Simulation summary

Within DFT-HSE06, Cs2 S4 Si1 Zn1 in C2 is found to have a calculated minimum direct band gap of 4.53 eV and a calculated electronic band gap E_g with SOC included of 4.50 eV. Within DFT-r2SCAN, SiB20P20 in I41md is found to have an average volume per atom of 11.8 Å3/atom. The (110) surface of MnFe8 in I4/mmm was studied in DFT-r2SCAN, where its work function φ equals 4.64 eV. Within DFT-r2SCAN, B19 WIr in Pmma is found to have a modulus of elasticity in shear of 197 GPa and a Young's modulus E of 499 GPa. Ag2 O6 Sn1 Ti1 in C2 was studied in r2SCAN+rVV10, where its density ρ equals 5.45 g/cm3, its formation energy with respect to competing phases equals 233 meV atom⁻¹ and its atomisation energy per atom equals 4.62 eV per atom. Within DFT-r2SCAN, the C5 Mn1 Ti4 (001) surface in I4/m is found to have a work function φ of 4.56 eV. Within DFT-r2SCAN, O2 Zr3 in Amm2 is found to have a density ρ of 6.70 g/cm3, a formation energy with respect to competing phases of 31 meV atom⁻¹, an atomisation energy per atom of 6.87 eV per atom and a DOS at E_F of 0.17 per eV per atom. Within DFT-r2SCAN, La1 Mn1 O5 Si1 in C2/c is found to have a density ρ of 5.18 g/cm3, a formation energy with respect to competing phases of 4 meV atom⁻¹ and an atomisation energy per atom of 6.31 eV per atom.